Computed values

crystal, space group, system, theory, remark, result
SnSi2Ge3, #6, "neutral O at an interstitial site, supercell of 24 atoms", HSE12s, -, calculated largest spacing between adjacent energy levels near the Fermi level 0.521 eV; calculated energy gap between occupied and unoccupied states 0.521 eV
Zn4SSe3, #115, "substitutional Cd impurity at the Zn site (next to 4 Se), 1 out of 16", vdW-DF3-opt2, doubtful: it includes the strain energy of another functional's geometry, energy of substitution 0.41 eV
Sr2YSbO6, #148, -, DFT (PBEsol), -, ΔE_f -2.76 eV atom⁻¹
ScHf2N3, #164, "substitutional Bi impurity at the Hf site, 1 out of 8", DFT (PBEsol), -, density of states N(E) averaged over approximately E_F ± 0.4 eV 0.250 states/eV per atom
Y11ScPd2Ni2, #1, intermediate pair, HSE06 hybrid DFT, -, calculated energy gap between occupied and unoccupied states 0.000 eV
RuNiGaAl, Pmmm, "Sn substituting for Al, 25% Sn", r2SCAN meta-GGA, -, density of states N(E) averaged over approximately E_F ± 0.4 eV 0.375 states/eV per atom
BaAu3Ge, -, "(100)-cut slab, around 12 Å in thickness, indices relative to the ordered structure's axes", r2SCAN meta-GGA, -, WF 3.75 eV
RbCl (rubidium chloride), #160, "substitutional S impurity at the Cl site (site 2 of 2), 7.14% S doping", CAM-B3LYP, "doubtful: differences from other cells or methods may come from unequal k-meshes, smearings or other settings", maximum spin magnetic moment on a single atom 0.517 μ_B